{"compound": "monoclinic K2AlGaS4", "space_group": "C2, monoclinic", "method": "PET-OMAD-S (machine-learned potential)", "Hill-averaged shear modulus GH [GPa]": 8.85, "VRH Young's modulus [GPa]": 22.71, "max. Γ phonon freq. (computed cell) [1/cm]": 463.2, "ΔE_mix vs. C2/c KAlS2 and C2/c KGaS2 [meV atom⁻¹]": 0.325, "polycrystalline Poisson's ratio ν (Hill average)": 0.282, "longitudinal sound velocity vl (polycrystalline) [km/s]": 3.483}
{"compound": "orthorhombic KTlS3", "space_group": "Cmc2_1, orthorhombic", "system": "shear strain of +3.38% between the [001] and [010] directions", "method": "GGA-PBEsol", "energy relative to the unstrained structure [meV atom⁻¹]": 0.804, "stress in shear [GPa]": 0.300}
{"compound": "BaCu2Al", "space_group": "C2/m", "method": "HSE", "atomic volume [Å³ per atom]": 23.5}
{"compound": "triclinic Li2HgBr2I2", "space_group": "P1, triclinic", "method": "HSE", "ΔHf [eV/atom]": -1.14}
{"compound": "GeSi2", "space_group": "I41/amd", "system": "+2% uniaxial strain along [100]", "method": "sX-LDA", "calculated energy gap [eV]": 0.55}
{"compound": "rhombohedral BeCd2Zn5Se8", "space_group": "R3m, rhombohedral", "method": "HSE", "calculated minimum direct band gap [eV]": 1.929}
{"compound": "hexagonal ScGa2", "space_group": "P6/mmm, hexagonal", "method": "OFR2", "DOS within ~0.2 eV of EF [states/eV per atom]": 0.382, "⟨vF⟩ [10⁵ m/s]": 5.852}
{"compound": "orthorhombic FrNa3I4", "space_group": "Cmmm, orthorhombic", "method": "r²SCAN+D3(BJ)-ATM", "me* [m0]": 0.32}